DFT results

DFT (LDA) run on PbSi4C in Imm2, -3.6% [010] uniaxial strain, lateral dimensions fixed (remark: doubtful) finished: energy relative to the unstrained cell = 13.77 meV/atom